Calculated properties

Formula & Space group & experiment & Functional & Result \\
\hline
Ba2AuGe & Cmcm & - & r2SCAN meta-GGA & stiffness coefficient c11 58.0 GPa; stiffness coefficient c12 19.4 GPa; stiffness coefficient c13 24.8 GPa; stiffness coefficient c22 29.2 GPa; stiffness coefficient c23 14.5 GPa; stiffness coefficient c33 50.4 GPa \\
Ti5CSb3 & P6_3/mcm & - & r2SCAN meta-GGA & nearest-neighbour Ti–C distance 2.18 Å; shortest Ti–Ti distance 2.75 Å; nearest-neighbour Ti–Sb distance 2.78 Å \\
alpha-Rb2Te & Pnma & Rb2Te (phase not stated): density 3.62 g/cm³ (pycnometric) & r²SCAN+rVV10 & distance to the convex hull 0.0 meV per atom; E_coh per atom 2.59 eV atom⁻¹; volumetric mass density 3.68 g/cm3; SOC-corrected formation energy -1.193 eV atom⁻¹ \\
NbMo14Cr & P4/mmm & - & r2SCAN meta-GGA & real part of the relative permittivity at 633 nm -0.50; imaginary part of the dielectric constant at a wavelength of 633 nm 34 \\
Bi2SnS4 & C2/m & - & r²SCAN+rVV10 & average net Bader charge per Bi atom 1.35 e; average net Bader charge per Sn atom 1.13 e; average net Bader charge per S atom -0.96 e \\
Sr3Se2I2 & C2/m & - & r²SCAN + spin-orbit coupling & valence-band spin splitting 0.00 meV; spin-splitting parameter α of the valence band 0.00 eV Å; conduction band spin-splitting energy 0.00 meV; CB spin-splitting coefficient α 0.00 eV Å \\
Sc4CBr4Cl & C2/m & - & r²SCAN+rVV10 & free-carrier plasma frequency 1.86 eV; RMS Fermi velocity 2.54 ×10⁵ m/s; interconnect figure of merit ρλ 41.9 ×10⁻¹⁶ Ω m²; smallest intraband plasma frequency 0.52 eV; maximum plasma frequency 3.03 eV; product of bulk resistivity and mean free path (ρ0λ) along the optimal axis 17.7 ×10⁻¹⁶ Ω m² \\
TlCuAsO4 & C2/c & - & r2SCAN meta-GGA & stiffness coefficient c46 1.5 GPa \\